{"formula": "low-density non-crystalline InGaZnO4 (mass density 5.24 g/cm³)", "case": "O atom (bonded to 3 In and 1 Zn; 3.63 Å from the defect) at interstitial H (charge +1; as a hydroxyl; nearest metals Zn at 2.6 Å, Zn at 2.6 Å, In at 2.8 Å, In at 2.9 Å and Ga at 3.2 Å)", "xc": "LAK on r²SCAN geometries", "remark": "such values missed their lab check; a learned potential made the glass", "quadrupole coupling C_Q of ¹⁷O [MHz]": 2.15}
{"formula": "amorphous Ga-Zn oxide (Ga:Zn = 1:5)", "case": "O atom (bonded to 3 Zn; to 4 Zn without the defect; 2.55 Å from the defect) at an O vacancy (charge +2; the missing O was bonded to 4 Zn; nearest metals Zn at 1.9 Å, Zn at 2.4 Å, Zn at 2.7 Å, Zn at 2.8 Å and Ga at 3.1 Å)", "xc": "LAK on r²SCAN geometries", "remark": "such values missed their lab check; a learned potential made the glass; includes a lasting rearrangement of the glass", "quadrupole coupling C_Q of ¹⁷O [MHz]": 3.50}
{"formula": "amorphous In-Zn mixed oxide with a molar In-to-Zn ratio of 1:1", "case": "O atom (bonded to 1 In and 3 Zn; 3.05 Å from the defect) at an O vacancy holding one H (charge +1; as H on metal; the missing O was bonded to 3 In and 1 Zn; nearest metals Zn at 1.9 Å, In at 2.2 Å, In at 2.6 Å, In at 2.7 Å and Zn at 2.7 Å)", "xc": "HSE06 on r²SCAN geometries", "remark": "such values missed their lab check; a learned potential made the glass", "quadrupole coupling C_Q of ¹⁷O [MHz]": 4.40}
{"formula": "amorphous Ga-Zn mixed oxide with a molar Ga-to-Zn ratio of 1:1", "case": "O atom (bonded to 3 Ga; 2.86 Å from the defect) at an O vacancy holding one H (charge +1; as H on metal; the missing O was bonded to 3 Ga; nearest metals Ga at 1.7 Å, Ga at 2.0 Å, Ga at 2.7 Å, Zn at 3.2 Å and Zn at 3.2 Å)", "xc": "LAK on r²SCAN geometries", "remark": "such values missed their lab check; a learned potential made the glass", "quadrupole coupling C_Q of ¹⁷O [MHz]": 3.65}
{"formula": "amorphous phase of In-Ga-Zn-O with 5:1:3 cation stoichiometry", "case": "O atom (bonded to 1 In and 3 Zn; 2.95 Å from the defect) at interstitial H (charge -1; as H on metal; nearest metals Zn at 1.6 Å, Zn at 1.7 Å, Zn at 2.9 Å, In at 2.9 Å and Ga at 3.0 Å)", "xc": "HSE06 on r²SCAN geometries", "remark": "such values missed their lab check; a learned potential made the glass; usually not the lowest form at this charge; the sign means little, as η is near 1", "quadrupole coupling C_Q of ¹⁷O [MHz]": -2.04}
{"formula": "amorphous In-Ga-Zn oxide (In:Ga:Zn = 4:1:1)", "case": "O atom (bonded to 3 In and 1 Zn at 2.06 to 2.38 Å), defect-free, quenched sample 3", "xc": "LAK on r²SCAN geometries", "remark": "such values missed their lab check; a learned potential made the glass; the sign means little, as η is near 1", "quadrupole coupling C_Q of ¹⁷O [MHz]": 3.24}
{"formula": "amorphous form of Ga2O3", "case": "O atom (bonded to 3 Ga at 1.84 to 1.92 Å) (the 3rd highest in coupling of 3 such), melt-quench model no. 4, without defects", "xc": "r²SCAN", "remark": "such values missed their lab check; a learned potential made the glass", "quadrupole coupling C_Q of ¹⁷O [MHz]": 3.76, "field-gradient asymmetry η": 0.18}
{"formula": "amorphous phase of In-Ga-Zn-O with 4:2:3 cation stoichiometry", "case": "O atom (bonded to 3 In and 1 Zn; to 2 In and 1 Zn without the defect; 3.58 Å from the defect) at an O vacancy (charge 0; the missing O was bonded to 3 In and 1 Zn; nearest metals Zn at 1.8 Å, In at 2.1 Å, In at 2.6 Å, In at 2.7 Å and Ga at 3.1 Å)", "xc": "LAK on r²SCAN geometries", "remark": "such values missed their lab check; a learned potential made the glass", "quadrupole coupling C_Q of ¹⁷O [MHz]": -2.03}
{"formula": "amorphous In-Zn mixed oxide with a molar In-to-Zn ratio of 2:1", "case": "O atom (bonded to 2 In and 2 Zn; 2.68 Å from the defect) at interstitial H (charge -1; as H on metal; nearest metals Zn at 1.7 Å, In at 1.8 Å, Zn at 3.0 Å, In at 3.2 Å and In at 3.3 Å)", "xc": "r²SCAN", "remark": "such values missed their lab check; a learned potential made the glass; usually not the lowest form at this charge", "quadrupole coupling C_Q of ¹⁷O [MHz]": 2.63, "field-gradient asymmetry η": 0.80}
{"formula": "amorphous phase of In-Ga-Zn-O with 2:1:1 cation stoichiometry", "case": "O atom (bonded to 2 In and 1 Zn at 1.96 to 2.07 Å), melt-quench model no. 2, without defects", "xc": "LAK on r²SCAN geometries", "remark": "such values missed their lab check; a learned potential made the glass", "quadrupole coupling C_Q of ¹⁷O [MHz]": 4.81}
{"formula": "amorphous phase of In-Ga-Zn-O with 2:1:2 cation stoichiometry", "case": "O atom (bonded to 1 Ga and 3 Zn; 1.88 Å from the defect) at an O vacancy holding one H (charge -1; as H on metal; the missing O was bonded to 2 In and 2 Zn; nearest metals Zn at 2.0 Å, In at 2.1 Å, In at 2.3 Å, Zn at 2.4 Å and Ga at 2.7 Å)", "xc": "r²SCAN", "remark": "such values missed their lab check; a learned potential made the glass; it may ionize in a larger cell; metals trap two of the electrons, and in HSE06 such forms are almost never as stable as charge +1", "quadrupole coupling C_Q of ¹⁷O [MHz]": -2.14, "field-gradient asymmetry η": 0.85}
{"formula": "amorphous phase of In-Ga-Zn-O with 1:1:2 cation stoichiometry", "case": "O atom (bonded to 2 Ga and 2 Zn at 1.86 to 2.18 Å), melt-quench model no. 3, without defects", "xc": "r²SCAN", "remark": "such values missed their lab check; a learned potential made the glass", "quadrupole coupling C_Q of ¹⁷O [MHz]": -2.75, "field-gradient asymmetry η": 0.75}
{"formula": "amorphous In-Zn mixed oxide with a molar In-to-Zn ratio of 1:3", "case": "O atom (bonded to 1 In and 3 Zn at 1.97 to 2.07 Å), melt-quench model no. 2, without defects", "xc": "HSE06 on r²SCAN geometries", "remark": "such values missed their lab check; a learned potential made the glass", "quadrupole coupling C_Q of ¹⁷O [MHz]": -2.86}
{"formula": "amorphous Ga-Zn mixed oxide with a molar Ga-to-Zn ratio of 2:1", "case": "O atom (neighbours Ga at 1.80 Å (which has 4 O), Ga at 1.85 Å (4 O), Zn at 2.00 Å (4 O); 3.36 Å from the defect) at an O vacancy (charge +2; the missing O was bonded to 2 Ga and 1 Zn; nearest metals Zn at 2.6 Å, Ga at 2.9 Å, Ga at 3.0 Å, Ga at 3.1 Å and Ga at 3.2 Å)", "xc": "r²SCAN", "remark": "such values missed their lab check; a learned potential made the glass", "quadrupole coupling C_Q of ¹⁷O [MHz]": 3.69, "field-gradient asymmetry η": 0.78}
{"formula": "amorphous form of In2O3", "case": "O atom (bonded to 4 In; 2.91 Å from the defect) at an O vacancy (charge +2; the missing O was bonded to 4 In; nearest metals In at 1.9 Å, In at 2.3 Å, In at 2.6 Å, In at 2.8 Å and In at 3.0 Å)", "xc": "LAK on r²SCAN geometries", "remark": "such values missed their lab check; a learned potential made the glass", "quadrupole coupling C_Q of ¹⁷O [MHz]": 1.17}
{"formula": "amorphous Ga-Zn mixed oxide with a molar Ga-to-Zn ratio of 5:1", "case": "O atom (bonded to 4 Ga; 3.70 Å from the defect) at interstitial H (charge -1; as H on metal; nearest metals Ga at 1.5 Å, Ga at 1.8 Å, Ga at 3.0 Å, Ga at 3.1 Å and Ga at 3.2 Å)", "xc": "HSE06 on r²SCAN geometries", "remark": "such values missed their lab check; a learned potential made the glass; usually not the lowest form at this charge", "quadrupole coupling C_Q of ¹⁷O [MHz]": 3.04}